Computed values

| formula | system | theory | remark | result |
|---|---|---|---|---|
| pristine RuAl (110) facet | surface Ru atom (bonded to H, 6 Al and 4 Ru; level with the adsorbate-free surface's top heavy atom) beside intact adsorbed dicobalt hexacarbonyl tert-butylacetylene, adsorbed at a surface density of 1.00 × 10¹⁴ per cm² | r2SCAN ΔSCF on r2SCAN+rVV10 geometries | its lab check passed, but had no case like this; partly dissociated, with a bond stretched by over 18%; at best metastable, as a reacted form is lower | ΔEB(Ru 3d5/2) relative to the substrate line -0.08 eV; Ru 3d5/2 initial-state shift vs. the substrate line -0.06 eV; screening component of the substrate-referenced ruthenium 3d5/2 binding-energy shift -0.02 eV |
| clean Si(100)-p(2×2) with buckled dimers | Ru atom (in O4Ru; bonded to 4 O) of reacted RuO4 (inserted into a surface Si-Si bond), adsorbed at a surface density of 0.85 × 10¹⁴ per cm² | HSE06 ΔSCF on r2SCAN+rVV10 geometries | not checked against measurements; other products may be lower; less sure, as electrons probably drifted into a level that the hole pulls down; about the mean of a spin-split line; less sure for a transition metal in a compound | ΔBE(Ru 3d5/2) vs. gas-phase RuO4 (reference Ru bonded to 4 O) -10.06 eV |
| surface-hydroxylated (0001) α-Al2O3 (areal density of bridging OH = 15.3 nm⁻²) | Ru atom (in a molecule with no bond to the surface; bonded to 7 C) of intact adsorbed tricarbonyl(2,3-dimethylbutadiene)ruthenium, adsorbed at a surface density of 0.73 × 10¹⁴ per cm² | PBEsol ΔSCF on r2SCAN+rVV10 geometries | not checked against measurements; less sure for a transition metal in a compound | core-level Ru 3d5/2 binding-energy shift (relative to Ru bonded to 7 C in gaseous Ru(dmbd)(CO)3) -1.30 eV |
| clean c-TaN(100) with a distorted structure | Ru atom (bonded to 7 C, and to Ta of the surface) of intact adsorbed Ru(EtCp)2, adsorbed at a surface density of 0.65 × 10¹⁴ per cm² | r2SCAN ΔSCF on r2SCAN+rVV10 geometries | not checked against measurements; the thin slab distorts; the surface is metastable, as it has a lower form; a lower magnetic state wasn't used; partly dissociated, with a bond stretched by over 18%; the slab is probably too thin, so it may be 0.4 eV off; a bond of the surface opens; less sure for a transition metal in a compound | core-level Ru 3d5/2 binding-energy shift (relative to Ru bonded to 10 C in gaseous Ru(EtCp)2, after adding the adsorbate-free surface's work function) -2.67 eV; initial-state part of the Ru 3d5/2 shift (relative to Ru bonded to 10 C in gaseous Ru(EtCp)2, after adding the adsorbate-free surface's work function) -0.13 eV; final-state (screening) part of the Ru 3d5/2 shift (relative to Ru bonded to 10 C in gaseous Ru(EtCp)2, after adding the adsorbate-free surface's work function) -2.54 eV |